Computed values

compound, symmetry, system, method, remark, result
gas-phase dissociative ionization e⁻ + Hacac → CH3CCHC(O)CH3⁺ + OH + 2 e⁻, -, parent molecule: acetylacetone (enol), B2GP-PLYP-D3(BJ)//ωB97X-D3(BJ), this method's mean absolute error is over its lab check's limit, thermochemical threshold energy at 0 K 12.56 eV
+2 charge state of the peroxide created when holes self-trap in amorphous 10:1:1 In-Ga-Zn oxide, -, "within a few Å of an O site at the valence band maximum, originally coordinated to one Ga (1.89 Å) and three In (2.10, 2.25, 2.38 Å)", DD-PBE0, "a learned potential made the glass; not checked against measurements, and a related check on crystals missed; a single hole may be bound too weakly; one site in one model; includes a lasting rearrangement of the glass", transition level below conduction band (+2/+1) 1.09 eV; transition level above valence band (+2/+1) 1.76 eV
amorphous gallium zinc oxide with an atomic Ga:Zn ratio of 1:1, -, "Ga atom (bonded to 4 O; 3.80 Å from the defect) at an O vacancy holding two H (charge 0; as two H on metals; the missing O was bonded to 2 Ga and 1 Zn; nearest metals Ga at 1.8 Å, Zn at 1.9 Å, Ga at 2.2 Å, Zn at 3.2 Å and Ga at 3.2 Å)", HSE06 on r2SCAN geometries, such values missed their lab check; a learned potential made the glass, quadrupole coupling C_Q of ⁷¹Ga 13.2 MHz
gas-phase electron-impact dissociative ionization e + SiCl2BrI → SiClBrI⁺ + Cl + 2e, -, -, PBE0-D3(BJ)//ωB97X-D3(BJ), not checked against measurements, thermochemical threshold energy at 0 K 11.97 eV
amorphous gallium zinc oxide with an atomic Ga:Zn ratio of 1:5, -, "O atom (of a hydroxyl; neighbours Zn at 1.98 Å (which has 4 O), Zn at 2.04 Å (4 O); H at 0.968 Å; 0.97 Å from the defect) at an O vacancy holding two H (charge +2; as one H on metal and a hydroxyl; the missing O was bonded to 2 Ga and 1 Zn; nearest metals Ga at 1.4 Å, Zn at 1.9 Å, Ga at 2.3 Å, Zn at 3.6 Å and Zn at 3.6 Å)", LAK on r2SCAN geometries, such values missed their lab check; a learned potential made the glass; includes a lasting rearrangement of the glass, quadrupole coupling C_Q of ¹⁷O -6.44 MHz; field-gradient asymmetry η 0.34
IGZO, P2/m, "cobalt at the gallium position, Ga and Zn ordered in rows, charge 0, spin 2, about Cs symmetry, nucleus: O with 1 Co at 1.91 Å, 2 Zn at 1.98 Å and 1 Ga at 2.10 Å, 1.91 Å from the atom with the most spin", r2SCAN on HSE06 geometries, in a test radical the isotropic part was over 25% off the all-electron value, isotropic ¹⁷O hyperfine coupling a -17.9 MHz; axial ¹⁷O hyperfine coupling b (A∥ = a + 2b) -3.98 MHz
intermediate in the aqueous cleavage of the Si-O bond of Si(CH3)3-OSiH3 (a cluster model of a low-k organosilicate) by water (helped by ethylenediamine), -, "3 further explicit waters, etchant at 1 mol/L, associative path; at this point: adduct", B3LYP-D4/C-PCM, -, Si-O distance (bond to the leaving group) 1.917 Å
amorphous indium gallium oxide with an atomic In:Ga ratio of 3:1, -, "In atom (bonded to 6 O at 2.13 to 2.43 Å), non-defective cell, melt-quench realization 3", r²SCAN, "such values missed their lab check, which had only other elements; a learned potential made the glass", quadrupole coupling C_Q of ¹¹⁵In 115 MHz; field-gradient asymmetry η 0.74
transformation of Hf(OH)3(OHf(OH)3) into S(O)2(OH)(OHf(OH)3) by aqueous H2SO4 with Hf(OH)4 as the by-product, -, "solutes in molecular (undissociated) form, 1 M in pure water, implicit solvation only", ωB97M-V/SMD//B3LYP-D4, checked against only a few measurements, Gibbs energy of reaction at 25 °C -30.7 kJ/mol; electronic energy of reaction -25.1 kJ/mol
pristine RuAl (110) facet, -, "surface Ru atom (bonded to 6 Al and 4 Ru, and to Cl of the adsorbate; 0.1 Å above the adsorbate-free surface's top heavy atom; one of 3 alike) beside reacted GaCl3 (split into ClGa (on Ru) and 2 × Cl (on Al and Ru)), θ = 1.00 nm⁻²", RPBE ΔSCF on r2SCAN+rVV10 geometries, "its lab check passed, but had no case like this; other products may be lower", core-level Ru 3d5/2 binding-energy shift (relative to the substrate's own line) -0.03 eV
CH3C(CH)OH* on Ru(0001), -, -, optB88-vdW//rev-vdW-DF2, the same calculation in rev-vdW-DF2 missed its lab check, "formation energy (against CH4(g), H2O(g) and H2(g)) 2.07 eV"
tantalum metal, Im-3m, "freestanding nanowire (growth direction [110], diameter 1.33 nm), longitudinal transport at 300 K, 36 atoms per period", PBEsol + non-self-consistent spin-orbit coupling on rescaled r2SCAN geometries, not checked against measurements; functionals differ widely on its moments; the k-mesh may miscount a channel, ballistic conductance 7.57 G₀; ballistic conductance per cross-sectional area 0.428 ×10¹⁵ S/m²; ratio to the bulk's ballistic conductance per area 0.237; ratio to the bulk's conductivity (at the same constant relaxation time) 0.0601
one Mo atom on free-standing pristine monolayer 1T-SnS2, -, -, rev-vdW-DF2 on r2SCAN+rVV10 geometries, not checked against measurements; assumes that the spin changes freely, barrier to pass through the sheet from its deepest site 3.23 eV
WF6 adsorbed on bare Mo(110), -, "coverage 0.89 per nm², reacted: split into WF5 (on Mo) and F (on Mo), 1 W-F bond opened", vdW-DF2, the same calculation in r2SCAN+rVV10 missed its lab check; other products may be lower, reactive adsorption energy from the gas (negative if exothermic) -2.72 eV
elemental silver, Fm-3m, "hydrogen interstitial, alternative low-energy site, H coordinated by 4 Ag, 1.78 Å from the nearest ideal Ag position", r²SCAN, -, Bader charge of H -0.17 e; Bader volume of H 3.4 Å³
amorphous InGaZnO_x (In/Ga/Zn molar ratio 1/1/4), -, "Zn atom (bonded to 4 O; 3.83 Å from the defect) at an O vacancy (charge 0; the missing O was bonded to 1 Ga and 3 Zn; nearest metals Zn at 1.5 Å, Ga at 1.6 Å, Zn at 2.2 Å, Zn at 2.6 Å and Zn at 2.8 Å)", HSE06 on r2SCAN geometries, such values missed their lab check; a learned potential made the glass; includes a lasting rearrangement of the glass, quadrupole coupling C_Q of ⁶⁷Zn 18.2 MHz
Y3Cu4Sn4, Immm, "relaxed using the r2SCAN functional, a the shortest axis and c the longest", r2SCAN+SOC, -, "product ρλ of resistivity and mean free path (constant mean free path, along a) 24.3 ×10⁻¹⁶ Ω m²; product ρλ of resistivity and mean free path (constant mean free path, along b) 35.8 ×10⁻¹⁶ Ω m²; product ρλ of resistivity and mean free path (constant mean free path, along c) 50.5 ×10⁻¹⁶ Ω m²; product ρλ of resistivity and mean free path (constant mean free path, from the conductivity's mean over directions) 33.8 ×10⁻¹⁶ Ω m²"
XeF2 on 1 ML OH-capped 4H-SiC(0001) (one OH atop each top Si), -, "molecular adsorbate, areal density 1.02 nm⁻²", r2SCAN+rVV10, an idealized termination, deformation energy of the surface 0.09 eV; deformation energy of the adsorbate 0.00 eV; interaction energy of the deformed adsorbate and surface -0.43 eV; nonlocal dispersion term of the adsorption energy -0.19 eV; zero-point energy change on adsorption 0.01 eV; highest harmonic wavenumber of the adsorbate 535 cm-1
"H/O/TiN(111) with a full O layer on the next-layer N sites and an H:O ratio of 1:3, H sitting on O", -, "(ethylcyclopentadienyl)(pyrrolyl)ruthenium adsorbed, 0.93 nm² of surface per supercell", rev-vdW-DF2//r2SCAN+rVV10, not checked against measurements, molecular adsorption energy (negative if bound) -1.23 eV
ZnEt2 adsorbed on bare In0.5Ga0.5As(110), -, "molecular adsorbate, areal density 0.51 nm⁻²", HSE06-D3//r2SCAN+rVV10, the same calculation in r2SCAN+rVV10 missed its lab check; the alloy is an ordered stand-in, adsorption energy (negative if bound) -1.32 eV
an isolated pair of neutral Ca and As atoms, -, "lowest electronic state found, head-on collision, by centre-of-mass energy", scalar-relativistic LDA, not checked against measurements, distance of closest approach (at 1 eV) 1.886 Å; distance of closest approach (at 3 eV) 1.770 Å; distance of closest approach (at 10 eV) 1.552 Å; distance of closest approach (at 30 eV) 1.299 Å; distance of closest approach (at 100 eV) 1.022 Å; distance of closest approach (at 300 eV) 0.763 Å
amorphous In-Ga-Zn oxide (In:Ga:Zn = 2:1:2), -, "O atom (bonded to 2 Ga and 1 Zn at 1.86 to 1.99 Å), defect-free, quenched sample 1", r2SCAN with semicore states, "such values missed their lab check; a learned potential made the glass; the sign means little, as η is near 1", quadrupole coupling C_Q of ¹⁷O 3.97 MHz
a shorted capacitor of wurtzite Al0.67Sc0.33N (0001) between Ti-ended TiN(111) electrodes, -, "8 cation planes thick, ordered alloy with zigzag chains of the rarer cation, rock-salt TiN strained to fit the film, abrupt single-domain model, with 1/3 N removed for each outermost cation at its top interface, at the bottom electrode", LDA on r2SCAN+rVV10 geometries, the same calculation in r2SCAN+rVV10 missed its lab check; the electrode is strained by up to 5.6%; a band edge may be pinned at the Fermi level; includes any change in the interface's bonding, change in the electron barrier on polarization switching (pointing away from the electrode minus toward it) -1.04 eV
gas-phase reaction ZnMe(SiH3) → Zn(SiH3) + Me, -, -, PBE0-D3(BJ), the same calculation in ωB97M-V missed its lab check, bond dissociation enthalpy at 298 K 285.4 kJ/mol; reaction entropy at 298 K and 1 bar 144 J/(mol K)